Simulation summary

At the r2SCAN level, CaAl3Au4 (P4/mmm) (on the lattice of CaMg3Au4) shows a density of states within about 0.2 eV of the Fermi level of 0.329 states/eV per atom.
According to r²SCAN+D3(BJ)-ATM, Mg2TiO4 (P-3m1) has a calculated band gap of 4.92 eV.
At the PBEsol level, AlYGaSn (Pmmm) shows a longitudinal speed of sound in a polycrystal of 4.505 km/s, a transverse speed of sound in a polycrystal of 2.507 km/s and an elastic Debye temperature of 301.9 K.
According to LDA, Ba2AuO2F (R-3m) (remark: doubtful) has a hole mass (harmonic mean over directions) of 3.672 m_e.
According to r2SCAN, RuRh2Zn (P4/mmm) has a density of 11.44 g/cm³, a mean distance to the nearest neighbour of 2.649 Å, a lattice constant a of 2.727 Å, a lattice constant c of 7.267 Å and a mean distance from the Zn site to its 12 nearest neighbours of 2.675 Å.
According to PBEsol, Zr4CN (I-4m2) (at the lattice parameters of Ti4CN) has a density of states within about 0.2 eV of the Fermi level of 0.426 states/eV per atom, a Drude plasma energy (mean over directions) of 4.749 eV, a Drude plasma energy (in the basal plane) of 4.914 eV, a Drude plasma energy (along c) of 4.400 eV, a resistivity times mean free path, ρλ (mean over directions) of 11.46 10⁻¹⁶ Ω m² and a resistivity times mean free path, ρλ (in the basal plane) of 10.12 10⁻¹⁶ Ω m².
According to r2SCAN, In2AlN3 (P3m1) (-1.5% strain along [0001], no Poisson relaxation) has a calculated band gap of 0.79 eV.
According to SevenNet-l3i5 (machine-learned potential), La2Ag3Si (Pmm2) has a shear modulus (Hill average) of 19.89 GPa, a Young's modulus (Hill average) of 54.04 GPa, a Poisson's ratio (Hill average) of 0.358, a longitudinal speed of sound in a polycrystal of 3.558 km/s, a transverse speed of sound in a polycrystal of 1.671 km/s and an elastic Debye temperature of 192.9 K.
According to HSE03, Ta3InC (Cmcm) has a volume of 16.0 Å³/atom.
At the PBEsol level, RhAl3 (C2/c) shows an elastic Debye temperature of 394.0 K.
According to PBEsol, ScHfZnCd (P4mm) (at the lattice parameters of ScHfZnIn) has a resistivity from phonons at 300 K (in the basal plane) of 32.86 μΩ cm, a resistivity from phonons at 300 K (along c) of 31.82 μΩ cm, an electron-phonon coupling constant λ of 0.294 and an electrons' mean free path at 300 K of 5.168 nm.
According to HSE06, Mg2NbN3 (C2/c) has a mean distance from Nb to its 5 nearest neighbours of 2.031 Å.